Computed values

PBEsol on r²SCAN geometries predicts that W-site Pd in amorphous W50Si20N30 (mean over sites) (remark: not checked against measurements; a learned potential made the glass; only 1 site gave a value; sites were chosen for an easy hop of the host's atom) has a solute–vacancy binding energy for an adjacent W vacancy (positive = attraction) of 0.36 eV and a ΔQ relative to W self-diffusion (ΔE_m − E_b, vacancy mechanism, E_b > 0 for attraction) of -1.36 eV. PBEsol on r²SCAN geometries gives Re on W's site in amorphous W4N (mean over sites) (remark: not checked against measurements; a learned potential made the glass; some hops differ from the host atom's; sites were chosen for an easy hop of the host's atom) a solute–vacancy binding energy for an adjacent W vacancy (positive = attraction) of -0.05 eV and a ΔQ relative to W self-diffusion (ΔE_m − E_b, vacancy mechanism, E_b > 0 for attraction) of 0.31 eV.